Simulation summary

CuLuCaS3 (#63) | HSE06 | calculated bandgap energy: 2.3 eV
Te2Se (P63mc), started as Cmc21 | r2SCAN | calculated bandgap energy: 0.6 eV